Calculated properties

Q: What does DFT (r2SCAN) give for FeGa3 (space group P42/mnm) (+1.5% uniaxial strain along [100], other dimensions held)?
A: The orientationally averaged effective hole mass (harmonic average) is 1.380 m_e, the strain energy per atom is 2.203 meV/atom and the longitudinal stress in uniaxial tension (+) or compression (−) is 3.217 GPa.

Task: estimate the TASK result for BaCaNH (space group P63mc, #186) (under uniaxial strain of -1.2% in the [0001] direction).
Answer: orientationally averaged effective hole mass (harmonic average) 2.020 m_e

Q: What does DFT (r2SCAN) give for wurtzite BP ([1-100], [11-20] shear strain component = +4.5%)?
A: The orientationally averaged effective hole mass (harmonic average) is 0.343 m_e, the strain energy per atom is 13.73 meV/atom and the shear stress component is 8.395 GPa.

Task: estimate the r2SCAN+D3(BJ) result for C10H10Cl2HgN6O2 (space group P-1, #2) (remark: doubtful).
Answer: orientationally averaged effective hole mass (harmonic average) 1.934 m_e

Q: What does DFT (r2SCAN) give for ordered ZnS0.75Te0.125Se0.125 (space group Pm, #6)?
A: The orientationally averaged effective hole mass (harmonic average) is 0.455 m_e and the median ħω of optical transitions is 6.371 eV.

Task: estimate the DFT (r2SCAN) result for Ag3LaGa2O6 (space group C2/m, #12) (uniaxial strain ∥ [100]: +2%, transverse dimensions constant) (remark: doubtful).
Answer: orientationally averaged effective hole mass (harmonic average) 1.402 m_e

Q: What does DFT (r2SCAN) give for KAg2PO4 (space group I-42m, #121)?
A: The orientationally averaged effective hole mass (harmonic average) is 1.139 m_e.

Q: What does rVV10 give for CB4Cl6O (space group R3m, #160) ([11-20], [0001] shear strain component = +3%) (remark: doubtful: the result may have an error that comes from the set-up or the analysis)?
A: The orientationally averaged effective hole mass (harmonic average) is 6.058 m_e.

Q: What does DFT (LDA) give for KNaMnH6 (space group F-43m, #216) (remark: doubtful)?
A: The orientationally averaged effective hole mass (harmonic average) is 1.788 m_e.

Q: What does TASK give for β-Al2TiO5 (space group Cmcm, #63)?
A: The orientationally averaged effective hole mass (harmonic average) is 1.077 m_e.

Task: estimate the DFT (r2SCAN) result for Ag2SiS3 (space group P21/c, #14) (under uniaxial strain of +1% in the [010] direction).
Answer: orientationally averaged effective hole mass (harmonic average) 1.772 m_e, strain energy per atom 0.250 meV/atom and longitudinal stress in uniaxial tension (+) or compression (−) 0.396 GPa

Q: What does rev-vdW-DF2 give for ordered W0.5Mo0.5S0.5Se1.5 (space group Pm, #6) (under uniaxial strain of +1.6% in the [010] direction)?
A: The orientationally averaged effective hole mass (harmonic average) is 0.888 m_e, the strain energy per atom is 2.684 meV/atom and the longitudinal stress in uniaxial tension (+) or compression (−) is 2.747 GPa.

Task: estimate the rVV10 result for C12H14N4O6Zn (space group P-1) (remark: doubtful).
Answer: orientationally averaged effective hole mass (harmonic average) 3.094 m_e

Q: What does DFT (r2SCAN) give for Na4BaAs2 (space group R-3m) (+3% biaxial strain in the (10-10) plane, other dimensions held)?
A: The orientationally averaged effective hole mass (harmonic average) is 0.362 m_e, the strain energy per atom is 9.822 meV/atom and the avg. in-plane stress (+ = tension) is 1.747 GPa.

Task: estimate the r2SCAN+D3(BJ) result for ordered Ge0.5Sn0.5SSe (space group Cm, #8) (remark: doubtful).
Answer: orientationally averaged effective hole mass (harmonic average) 0.578 m_e

Q: What does rev-vdW-DF2 give for CdI2-type SnSe2 ((10-10)-plane biaxial strain: -0.75%) (remark: doubtful: the gap is so narrow that the bands may be inverted)?
A: The orientationally averaged effective hole mass (harmonic average) is 0.551 m_e.

Q: What does DFT (PBEsol) give for ordered Cd0.2Mg0.4Zn0.4Se0.2Te0.8 (space group Cm, #8)?
A: The orientationally averaged effective hole mass (harmonic average) is 0.307 m_e.

Q: What does DFT (PBEsol) give for MgCdZn4O6 (space group Cm, #8)?
A: The orientationally averaged effective hole mass (harmonic average) is 0.488 m_e.

Q: What does SCAN+rVV10 give for LaFI2 (space group R3m)?
A: The orientationally averaged effective hole mass (harmonic average) is 0.750 m_e.

Task: estimate the DFT (LDA) result for C7H6Cl4N2O2 (space group Cc, #9) (at p = 8 GPa).
Answer: orientationally averaged effective hole mass (harmonic average) 4.877 m_e

Q: What does DFT (r2SCAN) give for BaPbHgO2Cl2 (space group Cm, #8) (remark: doubtful: two programs disagree under PBEsol)?
A: The orientationally averaged effective hole mass (harmonic average) is 2.294 m_e.

Q: What does HLE17 give for Ag3SO4F (space group P-43m, #215) ((001)-plane biaxial strain: -1.2%)?
A: The orientationally averaged effective hole mass (harmonic average) is 1.530 m_e.

Task: estimate the AM05 result for PbMgS2 (space group P3m1, #156).
Answer: orientationally averaged effective hole mass (harmonic average) 0.650 m_e

Q: What does optB88-vdW give for C16H16N2S4 (space group P-1) (at 2 GPa) (remark: doubtful)?
A: The orientationally averaged effective hole mass (harmonic average) is 4.314 m_e.